[r²SCAN+rVV10] HfI4 on a (2×2)-O overlayer at hcp hollows on Ru(0001), θ_O = 1/4 ML, undissociated, 0.99 molecules/nm² (remark: partly dissociated, with a bond stretched by over 18%; a bond of the surface opens): net Bader charge on the adsorbate = 0.61 e, work function change on adsorption = -0.21 eV